AlMn8Ti3 [P3m1] by r²SCAN+SOC → DOS within ~0.4 eV of EF 1.054 states/eV per atom
Ca4N2Se [Cmcm], bromine incorporated on the selenium sublattice (Br(Se)), 1 in 4 by DFT (PBEsol) (remark: doubtful: the moment doesn't fit the electron count, so bands are partly filled on this k-mesh) → total spin magnetic moment of the cell 0.772 μ_B, largest single-site spin moment (m_max) 0.061 μ_B
TiTe2 [P6_3mc] by rVV10 → E_form -0.6 eV atom⁻¹; vs lab value: TiTe2 (P-3m1): formation enthalpy = -50.9 kcal/mol, or -0.736 eV/atom
V2Ru2Ga [Cmcm], (110) surface, 5.9 Å film by r2SCAN meta-GGA → E_surf 2.8 J m-2
Ir2Zr [I4_1/amd] by DFT (PBEsol) → DOS within ~0.4 eV of EF 0.617 states/eV per atom
Ir4TiSc3 [P4/mmm], neutral vacancy on the iridium sublattice (V(Ir)) (next to 6 Ir, 4 Sc and 4 Ti), 32-atom cell by r²SCAN+SOC → DOS within ~0.4 eV of EF 0.448 states/eV per atom
AuCuSn2 [P-3m1], (10-10) surface, 3.7 Å film by DFT-LDA → DOS within ~0.2 eV of EF 0.590 states/eV per atom
Al2Te2S3 [C2/m] by rev-vdW-DF2 → E_form -0.6 eV atom⁻¹
WTi(010) slab [Cmme], 6.8 Å film by DFT (PBEsol) → DOS within ~0.2 eV of EF 1.564 states/eV per atom
WZrN2 [P-6m2], hydrogen incorporated on the nitrogen sublattice (H(N)) (next to 2 W and 3 Zr), 1 in 16 by HSE06 hybrid DFT → DOS within ~0.4 eV of EF 0.269 states/eV per atom
Zn2CdSe3(11-20) slab [P3m1], 8.2 Å film by DFT (PBEsol) → theoretical direct band gap 1.647 eV
GaZn2Sc3(110) slab [P4/mmm], 4.7 Å film by vdW-DF3-opt1 → theoretical electronic band gap 0.0 eV
GaZn4Ca5(101) slab [P4/mmm], 7.1 Å film by vdW-DF (remark: doubtful: it includes the strain energy of another functional's geometry) → E_surf 1.0 J m-2
AlLa6Te2(10-10) slab [P-62m], 14.9 Å film by r²SCAN+D3(BJ)-ATM → DOS within ~0.2 eV of EF 1.224 states/eV per atom
ZrAgCu2LiSe4 [P-42m] by SCAN0 → theoretical electronic band gap 3.3 eV
FeMg2O4 [I4_1/amd], neutral interstitial nitrogen atom (N(i)), 28-atom cell by HSE06 hybrid DFT → DOS within ~0.4 eV of EF 0.000 states/eV per atom, total spin magnetic moment of the cell 19 μ_B, largest single-site spin moment (m_max) 3.988 μ_B